Relaxed structures from a DFT study of these cases:
- N on Ge's site with added H near the interface of pseudomorphic Si0.5Ge0.5 on Si(001)
- N on Ge's site near the interface of pseudomorphic Si0.5Ge0.5 on Si(001)

They can include metastable forms and reference structures, such as a clean host or a free molecule. Learned potentials proposed many of the starting structures, and made any amorphous part.

A periodic cell (Ge59HNSi180), relaxed in r2SCAN:
241
Lattice="12.174 0 0 0 12.174 0 0 0 33.1968" pbc="T T T"
Ge 7.912 0.591 0.697
Si 11.591 1.816 0.687
Si 3.045 3.021 0.739
Si 6.675 4.26 0.679
Ge 10.345 5.467 0.679
Ge 1.832 6.669 0.722
Si 5.466 7.96 0.691
Ge 9.119 9.157 0.708
Ge 0.628 10.309 0.708
Si 4.269 11.57 0.729
Ge 0.028 0.018 2.12
Si 3.655 1.204 2.114
Ge 7.254 2.446 2.111
Ge 10.997 3.625 2.11
Si 2.414 4.817 2.115
Ge 6.075 6.105 2.054
Ge 9.784 7.313 2.136
Si 1.229 8.495 2.128
Si 4.894 9.759 2.093
Si 8.484 10.956 2.129
Si 1.868 0.61 3.518
Si 5.449 1.783 3.514
Ge 9.126 3.037 3.526
Si 0.63 4.255 3.525
Ge 4.229 5.478 3.498
Ge 7.896 6.723 3.528
Si 11.636 7.875 3.52
Ge 3.061 9.149 3.504
Si 6.683 10.353 3.505
Ge 10.319 11.554 3.51
Ge 1.228 2.424 4.943
Ge 4.865 3.616 4.924
Si 0.03 6.064 4.891
Si 3.655 7.312 4.897
Si 7.279 8.556 4.894
Ge 10.994 9.696 4.903
Si 2.476 10.998 4.904
Si 6.08 12.157 4.892
Ge 9.72 1.205 4.992
Ge 8.496 4.869 4.965
Si 7.839 0.603 6.319
Si 3.054 3.047 6.349
Si 6.675 4.221 6.342
Ge 10.397 5.473 6.341
Ge 1.858 6.665 6.303
Ge 5.471 7.912 6.299
Ge 9.117 9.085 6.307
Ge 0.651 10.41 6.321
Si 4.277 11.58 6.28
Si 11.576 1.81 6.366
Ge 3.671 1.206 7.732
Si 7.232 2.403 7.691
Si 10.994 3.621 7.716
Si 2.5 4.853 7.717
Si 9.724 7.281 7.743
Ge 1.218 8.524 7.733
Ge 4.855 9.776 7.73
Ge 8.54 10.973 7.713
Si 0.012 0.026 7.766
Ge 6.08 6.05 7.751
Ge 9.099 2.992 9.023
Si 1.831 0.604 9.126
Ge 0.671 4.242 9.099
Si 7.925 6.703 9.102
Si 10.384 11.521 9.107
Si 5.478 1.863 9.158
Si 4.256 5.438 9.163
Ge 11.526 7.914 9.161
Ge 3.03 9.147 9.204
Ge 6.71 10.37 9.176
Ge 9.731 1.166 10.488
Si 1.297 2.418 10.507
Ge 8.492 4.841 10.461
Si 0.061 6.066 10.505
Si 2.405 11.015 10.545
Ge 6.131 0.078 10.601
Si 4.833 3.638 10.565
Ge 3.645 7.245 10.603
Ge 7.317 8.477 10.578
Si 10.918 9.751 10.558
Ge 11.557 1.988 11.811
Ge 10.424 5.31 11.806
Ge 0.556 10.465 11.943
Si 7.992 0.615 12.016
Si 3.018 3.066 11.968
Ge 6.696 4.2 11.965
Si 1.776 6.646 11.977
Si 5.483 7.867 11.979
Si 9.156 9.093 11.966
Ge 4.224 11.622 11.961
Si 12.132 0.17 13.342
H 10.988 3.524 13.323
Ge 9.72 7.157 13.332
Ge 1.177 8.53 13.331
Ge 4.886 9.728 13.337
Si 3.716 1.304 13.362
Si 7.575 2.486 13.405
Si 2.189 4.792 13.395
Ge 5.986 6.033 13.421
Si 8.598 10.94 13.352
N 10.931 3.717 14.331
Ge 1.849 0.671 14.727
Si 10.383 11.601 14.743
Ge 5.618 1.884 14.757
Si 4.077 5.406 14.779
Si 7.877 6.622 14.78
Ge 11.513 7.923 14.793
Ge 3.045 9.084 14.78
Ge 6.747 10.381 14.758
Si 9.36 3.167 14.926
Si 0.353 4.208 14.905
Si 6.101 0.017 16.18
Ge 9.732 1.206 16.21
Ge 1.219 2.459 16.244
Si 4.86 3.674 16.168
Si 8.504 4.894 16.235
Si 3.632 7.244 16.18
Ge 7.324 8.486 16.168
Si 10.943 9.796 16.158
Ge 2.427 10.971 16.174
Ge 12.166 6.104 16.258
Si 5.452 7.886 17.539
Si 4.285 11.582 17.546
Si 7.883 0.601 17.582
Si 11.564 1.801 17.624
Si 3.09 3.052 17.584
Si 6.666 4.276 17.556
Si 10.305 5.501 17.621
Si 1.852 6.705 17.604
Si 9.153 9.155 17.556
Si 0.579 10.351 17.557
Si 3.665 1.214 18.931
Si 7.286 2.445 18.919
Si 10.941 3.653 18.943
Si 2.452 4.868 18.944
Si 6.079 6.094 18.932
Si 1.213 8.538 18.93
Si 4.866 9.734 18.895
Si 8.511 10.954 18.932
Si 9.737 7.341 18.951
Si 12.171 12.154 18.959
Si 1.835 0.603 20.291
Si 5.479 1.829 20.297
Si 9.112 3.045 20.291
Si 0.608 4.26 20.287
Si 4.266 5.484 20.306
Si 7.904 6.714 20.291
Si 11.571 7.922 20.302
Si 3.045 9.146 20.279
Si 6.684 10.336 20.28
Si 10.335 11.559 20.302
Si 1.216 2.433 21.645
Si 8.515 4.879 21.645
Si 3.649 7.317 21.647
Si 6.086 12.168 21.644
Si 9.728 1.218 21.651
Si 4.871 3.654 21.659
Si 0.003 6.087 21.65
Si 7.292 8.526 21.659
Si 10.952 9.74 21.662
Si 2.442 10.959 21.656
Si 7.908 0.602 23.01
Si 11.561 1.827 23.004
Si 3.04 3.045 23.009
Si 6.697 4.265 23.013
Si 10.346 5.479 23.005
Si 1.826 6.702 23.009
Si 5.471 7.917 23.016
Si 9.125 9.128 23.015
Si 0.609 10.353 23.012
Si 4.264 11.568 23.013
Si 12.171 0.004 24.369
Si 3.652 1.221 24.368
Si 7.305 2.433 24.367
Si 10.955 3.653 24.365
Si 2.434 4.873 24.367
Si 6.084 6.088 24.372
Si 9.737 7.301 24.37
Si 1.214 8.525 24.37
Si 4.868 9.742 24.374
Si 8.52 10.955 24.374
Si 1.825 0.614 25.726
Si 5.478 1.827 25.726
Si 9.132 3.04 25.727
Si 0.607 4.266 25.725
Si 4.259 5.476 25.729
Si 7.912 6.692 25.731
Si 11.562 7.915 25.73
Si 3.04 9.132 25.728
Si 6.694 10.345 25.732
Si 10.347 11.566 25.73
Si 6.085 0 27.085
Si 9.74 1.217 27.091
Si 1.218 2.441 27.085
Si 4.871 3.65 27.088
Si 8.521 4.864 27.089
Si 12.172 6.089 27.09
Si 3.648 7.303 27.084
Si 7.304 8.518 27.089
Si 10.954 9.74 27.091
Si 2.433 10.96 27.083
Si 7.91 0.607 28.446
Si 11.57 1.827 28.446
Si 3.045 3.045 28.446
Si 10.347 5.475 28.448
Si 1.826 6.698 28.448
Si 5.475 7.905 28.441
Si 0.611 10.352 28.443
Si 4.258 11.565 28.442
Si 6.697 4.253 28.45
Si 9.127 9.131 28.45
Si 0.012 0.003 29.806
Si 3.65 1.216 29.804
Si 7.301 2.426 29.813
Si 10.961 3.649 29.809
Si 2.44 4.872 29.806
Si 6.081 6.08 29.805
Si 9.731 7.3 29.806
Si 1.218 8.529 29.804
Si 4.868 9.733 29.793
Si 8.52 10.96 29.809
Si 1.837 0.604 31.177
Si 5.467 1.825 31.172
Si 9.133 3.034 31.165
Si 0.621 4.252 31.164
Si 4.261 5.476 31.176
Si 7.901 6.692 31.165
Si 11.562 7.915 31.152
Si 3.05 9.131 31.162
Si 6.685 10.346 31.157
Si 10.357 11.571 31.155
Si 9.77 1.218 32.526
Si 1.238 2.433 32.54
Si 4.848 3.644 32.543
Si 8.488 4.851 32.511
Si 0.006 6.088 32.494
Si 3.668 7.315 32.525
Si 7.281 8.52 32.516
Si 10.958 9.743 32.504
Si 2.473 10.955 32.533
Si 6.059 12.162 32.519

A periodic cell (Ge59HNSi180), relaxed in r2SCAN:
241
Lattice="12.174 0 0 0 12.174 0 0 0 33.1968" pbc="T T T"
Ge 7.913 0.576 0.712
Si 11.593 1.797 0.697
Si 6.676 4.246 0.687
Ge 10.349 5.45 0.682
Ge 1.839 6.65 0.732
Si 5.471 7.946 0.705
Ge 9.125 9.141 0.715
Ge 0.636 10.29 0.724
Si 4.273 11.554 0.748
Si 3.046 3.001 0.755
Si 3.654 1.183 2.139
Ge 7.253 2.434 2.126
Ge 11 3.607 2.118
Si 2.419 4.798 2.133
Ge 6.076 6.086 2.068
Ge 9.791 7.293 2.142
Si 1.241 8.47 2.147
Si 4.903 9.74 2.116
Si 8.492 10.936 2.141
Ge 0.03 12.171 2.135
Si 1.867 0.575 3.544
Si 5.451 1.769 3.538
Ge 9.132 3.014 3.538
Si 0.632 4.229 3.538
Ge 4.237 5.452 3.522
Ge 7.906 6.693 3.535
Si 11.642 7.845 3.53
Ge 3.077 9.11 3.534
Si 6.7 10.329 3.526
Ge 10.325 11.524 3.531
Si 0.031 6.034 4.908
Si 3.671 7.273 4.943
Si 7.293 8.517 4.908
Ge 10.997 9.657 4.921
Si 2.472 10.952 4.931
Si 6.102 12.142 4.905
Ge 9.73 1.183 5.007
Ge 1.232 2.398 4.96
Ge 4.87 3.598 4.966
Ge 8.506 4.843 4.981
Si 7.859 0.587 6.349
Ge 1.852 6.626 6.333
Ge 5.511 7.855 6.338
Ge 9.128 9.027 6.331
Si 4.295 11.548 6.271
Si 11.584 1.777 6.387
Si 3.044 3.026 6.383
Si 6.699 4.191 6.375
Ge 10.405 5.436 6.367
Ge 0.648 10.339 6.361
Ge 3.702 1.168 7.719
Si 7.276 2.393 7.743
Si 11.003 3.587 7.745
Ge 4.868 9.743 7.718
Ge 8.545 10.925 7.705
Si 2.469 4.823 7.769
Ge 6.134 6.002 7.819
Si 9.732 7.226 7.789
Ge 1.19 8.445 7.803
Si 0.022 12.155 7.77
Si 1.874 0.54 9.099
Ge 9.149 2.976 9.108
Si 10.39 11.449 9.093
Si 5.49 1.84 9.161
Ge 0.641 4.187 9.183
Si 4.257 5.416 9.167
Si 7.992 6.625 9.216
Ge 3.048 9.112 9.189
Ge 6.713 10.34 9.17
Ge 11.507 7.782 9.273
Ge 9.749 1.071 10.476
Si 1.344 2.321 10.484
Si 2.43 10.964 10.534
Ge 6.138 0.053 10.595
Si 4.823 3.618 10.553
Ge 3.668 7.235 10.592
Ge 7.323 8.465 10.587
Si 10.927 9.698 10.561
Ge 8.602 4.785 10.656
Si 0.013 5.935 10.701
Ge 11.68 1.637 11.772
Ge 0.605 10.331 11.923
Si 7.983 0.634 12.007
Si 3.023 3.033 11.959
Ge 6.649 4.213 11.966
Si 1.827 6.619 11.98
Si 5.484 7.875 11.981
Si 9.128 9.173 11.969
Ge 4.231 11.608 11.953
Ge 10.407 5.355 12.293
H 11.268 2.889 12.521
Ge 1.201 8.467 13.344
Ge 4.886 9.733 13.341
Si 3.718 1.287 13.352
Si 7.526 2.509 13.369
Si 2.227 4.786 13.364
Ge 5.978 6.057 13.426
Ge 9.649 7.36 13.431
Si 8.581 10.992 13.36
Si 0.031 12.136 13.35
N 10.766 4.221 13.919
Ge 1.85 0.668 14.716
Si 9.38 3.367 14.678
Si 0.218 4.341 14.664
Si 10.383 11.625 14.735
Ge 5.598 1.9 14.75
Si 4.076 5.428 14.779
Si 7.826 6.7 14.819
Ge 11.513 8.005 14.832
Ge 3.044 9.102 14.785
Ge 6.733 10.418 14.761
Ge 9.778 1.371 16.047
Ge 1.093 2.546 16.076
Si 6.097 0.055 16.174
Si 4.842 3.695 16.153
Si 8.493 4.928 16.186
Ge 12.147 6.125 16.214
Si 3.623 7.267 16.182
Ge 7.285 8.547 16.201
Si 10.935 9.862 16.191
Ge 2.434 10.996 16.183
Si 7.927 0.698 17.483
Si 2.998 3.1 17.482
Si 6.66 4.305 17.525
Si 4.285 11.616 17.548
Si 11.547 1.86 17.571
Si 10.29 5.526 17.584
Si 1.827 6.729 17.582
Si 5.425 7.924 17.556
Si 9.143 9.192 17.561
Si 0.581 10.398 17.568
Si 12.158 0.042 18.929
Si 3.613 1.272 18.871
Si 7.284 2.48 18.884
Si 10.927 3.689 18.918
Si 2.428 4.891 18.912
Si 6.074 6.118 18.915
Si 9.728 7.362 18.933
Si 1.199 8.563 18.917
Si 4.85 9.773 18.904
Si 8.519 11.037 18.878
Si 5.45 1.867 20.241
Si 6.691 10.392 20.244
Si 1.819 0.645 20.271
Si 9.103 3.076 20.271
Si 0.593 4.287 20.269
Si 4.252 5.5 20.276
Si 7.897 6.739 20.276
Si 11.559 7.945 20.289
Si 3.028 9.172 20.274
Si 10.33 11.603 20.277
Si 6.062 0.035 21.609
Si 9.717 1.251 21.637
Si 1.204 2.464 21.635
Si 4.862 3.677 21.634
Si 8.508 4.904 21.633
Si 12.169 6.111 21.639
Si 3.641 7.335 21.627
Si 7.293 8.568 21.627
Si 10.941 9.773 21.638
Si 2.422 10.992 21.637
Si 7.89 0.63 22.986
Si 11.552 1.85 22.995
Si 3.035 3.066 22.994
Si 6.688 4.284 22.996
Si 10.34 5.499 22.995
Si 1.821 6.719 22.997
Si 5.469 7.943 22.987
Si 9.119 9.154 22.998
Si 0.596 10.377 22.997
Si 4.253 11.591 22.991
Si 12.161 0.024 24.36
Si 3.644 1.238 24.356
Si 7.296 2.453 24.357
Si 10.949 3.673 24.36
Si 2.43 4.89 24.358
Si 6.08 6.112 24.353
Si 9.731 7.323 24.358
Si 1.207 8.544 24.356
Si 4.859 9.761 24.354
Si 8.506 10.979 24.355
Si 1.819 0.626 25.717
Si 5.472 1.838 25.718
Si 9.125 3.052 25.72
Si 0.604 4.277 25.719
Si 4.258 5.492 25.718
Si 7.908 6.705 25.72
Si 11.558 7.928 25.721
Si 3.036 9.146 25.715
Si 6.686 10.357 25.719
Si 10.335 11.58 25.72
Si 6.08 0.008 27.079
Si 9.734 1.227 27.087
Si 1.215 2.45 27.082
Si 4.868 3.661 27.081
Si 8.516 4.875 27.083
Si 12.169 6.1 27.084
Si 3.644 7.315 27.076
Si 7.298 8.529 27.081
Si 10.947 9.752 27.083
Si 2.429 10.97 27.076
Si 7.906 0.608 28.445
Si 11.568 1.829 28.445
Si 3.045 3.049 28.444
Si 6.694 4.256 28.448
Si 10.345 5.478 28.446
Si 1.825 6.702 28.445
Si 5.472 7.908 28.438
Si 9.123 9.133 28.447
Si 0.608 10.356 28.439
Si 4.256 11.568 28.44
Si 0.011 0.004 29.808
Si 3.649 1.217 29.805
Si 7.297 2.426 29.814
Si 10.959 3.649 29.81
Si 2.439 4.873 29.807
Si 6.078 6.08 29.805
Si 9.73 7.301 29.806
Si 1.218 8.531 29.803
Si 4.867 9.734 29.794
Si 8.518 10.959 29.811
Si 1.839 0.597 31.182
Si 5.467 1.817 31.178
Si 9.133 3.026 31.168
Si 0.622 4.245 31.167
Si 4.261 5.469 31.182
Si 7.901 6.686 31.167
Si 11.564 7.909 31.155
Si 3.051 9.126 31.167
Si 6.685 10.34 31.163
Si 10.359 11.563 31.161
Si 9.769 1.208 32.534
Si 1.238 2.423 32.548
Si 8.487 4.842 32.515
Si 0.009 6.079 32.499
Si 3.671 7.307 32.534
Si 7.282 8.511 32.523
Si 10.964 9.733 32.512
Si 2.476 10.947 32.544
Si 6.059 12.152 32.53
Si 4.846 3.632 32.552

A periodic cell (Ge59HNSi180), relaxed in r2SCAN:
241
Lattice="12.174 0 0 0 12.174 0 0 0 33.1968" pbc="T T T"
Ge 7.91 0.58 0.706
Si 11.59 1.802 0.692
Si 3.044 3.006 0.749
Si 6.672 4.249 0.682
Ge 10.345 5.454 0.679
Ge 1.835 6.655 0.728
Si 5.467 7.95 0.7
Ge 9.121 9.145 0.711
Ge 0.632 10.294 0.718
Si 4.269 11.558 0.741
Ge 0.026 0.002 2.129
Si 3.651 1.188 2.132
Ge 7.25 2.437 2.12
Ge 10.996 3.612 2.114
Si 2.416 4.802 2.127
Ge 6.073 6.09 2.062
Ge 9.787 7.298 2.138
Si 1.235 8.476 2.14
Si 4.898 9.745 2.11
Si 8.488 10.941 2.136
Si 1.864 0.583 3.537
Si 5.448 1.772 3.531
Ge 9.128 3.018 3.533
Si 0.629 4.235 3.533
Ge 4.234 5.457 3.515
Ge 7.901 6.7 3.531
Si 11.638 7.852 3.526
Ge 3.07 9.119 3.526
Si 6.695 10.335 3.519
Ge 10.322 11.531 3.524
Si 0.028 6.04 4.901
Si 3.664 7.28 4.931
Si 7.288 8.526 4.903
Ge 10.994 9.666 4.916
Si 2.47 10.962 4.924
Si 6.095 12.145 4.901
Ge 9.726 1.189 5.002
Ge 1.227 2.404 4.955
Ge 4.866 3.601 4.957
Ge 8.501 4.848 4.974
Si 7.853 0.59 6.341
Ge 1.85 6.63 6.325
Ge 5.499 7.869 6.325
Ge 9.122 9.043 6.324
Si 4.288 11.557 6.271
Si 11.58 1.785 6.383
Si 3.043 3.028 6.375
Si 6.694 4.194 6.366
Ge 10.401 5.441 6.358
Ge 0.644 10.358 6.352
Ge 3.686 1.174 7.723
Si 7.268 2.394 7.733
Si 10.998 3.594 7.74
Ge 4.862 9.751 7.716
Ge 8.549 10.94 7.709
Si 2.467 4.825 7.759
Ge 6.117 6.011 7.798
Si 9.728 7.237 7.772
Ge 1.194 8.462 7.782
Si 0.018 12.167 7.772
Si 1.855 0.567 9.114
Ge 9.144 2.962 9.096
Si 10.386 11.481 9.105
Si 5.483 1.843 9.153
Ge 0.646 4.18 9.171
Si 4.252 5.418 9.161
Si 7.972 6.646 9.182
Ge 11.507 7.814 9.242
Ge 3.041 9.124 9.189
Ge 6.711 10.351 9.165
Ge 9.793 1.106 10.514
Si 1.286 2.322 10.523
Si 4.816 3.617 10.549
Si 2.416 10.978 10.531
Ge 6.135 0.06 10.592
Ge 8.563 4.791 10.597
Si 0.03 5.964 10.645
Ge 3.661 7.238 10.586
Ge 7.318 8.472 10.578
Si 10.927 9.714 10.555
Ge 11.613 1.853 11.884
Si 3.011 3.029 11.947
Ge 0.591 10.361 11.928
Ge 4.224 11.612 11.946
Si 7.991 0.632 11.993
Ge 6.648 4.212 11.96
Si 1.818 6.624 11.976
Si 5.48 7.878 11.973
Si 9.13 9.168 11.958
Ge 10.381 5.418 12.147
H 11.073 3.266 13.191
Si 0 0.032 13.294
Si 3.705 1.288 13.347
Ge 1.2 8.481 13.33
Ge 4.88 9.735 13.333
Si 7.508 2.496 13.364
Si 2.239 4.788 13.356
Ge 5.978 6.057 13.415
Ge 9.653 7.35 13.429
Si 8.58 10.989 13.355
N 10.816 4.043 13.887
Ge 1.829 0.659 14.695
Ge 5.585 1.892 14.745
Si 9.315 3.307 14.747
Si 0.3 4.33 14.728
Si 10.393 11.626 14.714
Si 4.082 5.429 14.774
Si 7.823 6.7 14.809
Ge 11.519 8.011 14.819
Ge 3.041 9.102 14.779
Ge 6.73 10.414 14.752
Ge 9.767 1.33 16.078
Ge 1.12 2.518 16.107
Si 4.843 3.692 16.147
Si 6.091 0.048 16.17
Si 8.497 4.943 16.192
Ge 12.123 6.134 16.215
Si 3.62 7.265 16.174
Ge 7.281 8.546 16.195
Si 10.932 9.864 16.179
Ge 2.425 10.997 16.171
Si 7.911 0.677 17.498
Si 3.015 3.091 17.497
Si 6.661 4.298 17.521
Si 4.278 11.609 17.541
Si 11.546 1.854 17.578
Si 10.286 5.526 17.6
Si 1.823 6.72 17.571
Si 5.422 7.919 17.551
Si 9.141 9.19 17.553
Si 0.577 10.394 17.561
Si 12.157 0.033 18.931
Si 3.62 1.261 18.878
Si 7.282 2.475 18.885
Si 10.926 3.683 18.923
Si 2.426 4.887 18.911
Si 6.073 6.114 18.91
Si 9.723 7.368 18.936
Si 1.194 8.557 18.909
Si 4.846 9.768 18.898
Si 8.513 11.022 18.886
Si 5.452 1.863 20.246
Si 6.684 10.383 20.246
Si 1.818 0.641 20.27
Si 9.1 3.072 20.273
Si 0.593 4.285 20.27
Si 4.25 5.499 20.273
Si 7.892 6.737 20.276
Si 11.558 7.944 20.288
Si 3.024 9.166 20.267
Si 10.327 11.599 20.278
Si 6.063 0.03 21.611
Si 9.715 1.247 21.637
Si 1.203 2.461 21.634
Si 4.859 3.675 21.633
Si 8.505 4.903 21.632
Si 12.166 6.11 21.637
Si 3.639 7.333 21.624
Si 7.288 8.563 21.629
Si 10.94 9.771 21.639
Si 2.419 10.986 21.634
Si 7.888 0.628 22.987
Si 11.549 1.848 22.993
Si 3.032 3.065 22.993
Si 6.685 4.283 22.995
Si 10.337 5.498 22.994
Si 1.819 6.718 22.994
Si 5.464 7.94 22.989
Si 9.116 9.151 22.997
Si 0.595 10.375 22.997
Si 4.25 11.588 22.989
Si 12.159 0.023 24.359
Si 3.641 1.237 24.353
Si 7.293 2.452 24.354
Si 10.946 3.672 24.358
Si 2.427 4.889 24.356
Si 6.076 6.11 24.352
Si 9.728 7.322 24.356
Si 1.205 8.543 24.354
Si 4.856 9.76 24.353
Si 8.504 10.977 24.354
Si 1.817 0.626 25.715
Si 5.469 1.838 25.715
Si 9.122 3.052 25.718
Si 0.601 4.278 25.717
Si 4.254 5.491 25.716
Si 7.905 6.705 25.718
Si 11.556 7.928 25.718
Si 3.033 9.145 25.714
Si 6.684 10.357 25.717
Si 10.333 11.579 25.718
Si 6.077 0.009 27.076
Si 9.731 1.227 27.084
Si 1.212 2.451 27.079
Si 4.865 3.661 27.078
Si 8.514 4.875 27.081
Si 12.166 6.1 27.082
Si 3.642 7.315 27.074
Si 7.295 8.529 27.079
Si 10.945 9.752 27.081
Si 2.426 10.97 27.074
Si 7.903 0.61 28.441
Si 11.565 1.831 28.442
Si 3.041 3.05 28.441
Si 6.691 4.257 28.445
Si 10.342 5.479 28.443
Si 1.822 6.704 28.442
Si 5.469 7.91 28.435
Si 9.12 9.135 28.444
Si 0.605 10.357 28.436
Si 4.253 11.569 28.437
Si 0.008 0.005 29.804
Si 3.646 1.218 29.801
Si 7.295 2.428 29.811
Si 10.956 3.651 29.806
Si 2.436 4.875 29.803
Si 6.075 6.081 29.801
Si 9.727 7.303 29.802
Si 1.215 8.533 29.8
Si 4.864 9.736 29.791
Si 8.515 10.961 29.807
Si 1.836 0.6 31.178
Si 5.464 1.819 31.173
Si 9.13 3.029 31.164
Si 0.619 4.247 31.163
Si 4.258 5.472 31.177
Si 7.898 6.688 31.163
Si 11.561 7.911 31.151
Si 3.047 9.128 31.163
Si 6.682 10.342 31.158
Si 10.355 11.566 31.157
Si 9.766 1.212 32.529
Si 1.235 2.426 32.543
Si 4.843 3.636 32.547
Si 8.485 4.845 32.512
Si 0.006 6.082 32.495
Si 3.668 7.31 32.529
Si 7.279 8.514 32.519
Si 10.96 9.736 32.507
Si 2.473 10.949 32.539
Si 6.056 12.155 32.525
